InZrPt2 (space group No. 194) was studied in DFT-r2SCAN, where its reflectance (λ = 450 nm) equals 49 %, its reflectance (λ = 550 nm) equals 45 %, its reflectance (λ = 633 nm) equals 35 % and its reflectance (λ = 650 nm) equals 35 %.
AuPdZrMg (space group No. 216) was studied in DFT-r2SCAN, where its calculated bandgap equals 0.00 eV.
Within DFT-r2SCAN, CaCo4In6 (space group I-42m) is found to have a maximum spin moment within an atomic sphere of 1.63 μ_B and an energy of the most stable non-altermagnetic spin configuration with respect to the most stable altermagnetic one of -114 meV per magnetic atom.
ZnMnP2O7 (space group P-1) was studied in r2SCAN+U, where its maximum spin moment within an atomic sphere equals 4.11 μ_B.
Within DFT-r2SCAN, GaTl2RbF6 (space group No. 14) is found to have a shortest Ga–F bond length of 1.90 Å, a shortest Tl–F bond length of 2.69 Å and a shortest Rb–F bond length of 2.73 Å.
PuCs4F7 (space group No. 12) was studied in DFT-r2SCAN, where its V/N equals 26.8 Å3/atom.
Ca4CuGa3 (space group Pmm2) was studied in DFT-r2SCAN, where its ρλ product along the least favorable axis equals 126 ×10⁻¹⁶ Ω m².
Sn2CoHf6 (space group No. 189) was studied in DFT-r2SCAN, where its real part ε_1 of the complex permittivity for 633 nm light equals 2.5 and its imaginary part of the dielectric function at 633 nm equals 19.
AgGe3Te4 (space group Pm) was studied in r2SCAN+rVV10 (remark: metallic, and in good metals electrons carry most of the heat), where its Pugh's ductility index (B/G) equals 2.59, its P-wave velocity V_P equals 3.21 km s⁻¹, its transverse speed of sound equals 1.62 km s⁻¹, its Debye sound velocity v_D equals 1.82 km s⁻¹, its Debye temp. equals 183 K and its lower limit of lattice thermal conductivity equals 0.41 W/(m·K).
C7H19IN2 (space group No. 4) was studied in r2SCAN+rVV10, where its electron effective mass at 3° from the normal to the ab plane equals 1.3 m0, its electron effective mass m_e* along the b direction equals 2.8 m0 and its electron effective mass along a direction 3° from [100] equals 2.9 m0.
Nb5Cr4Al (space group P4/mmm) was studied in DFT-r2SCAN, where its magnetization M equals 0.00 μ_B/atom.
Sn2Ti4C (space group No. 139) was studied in DFT-r2SCAN, where its N(E_F) including spin-orbit coupling equals 0.42 per eV per atom.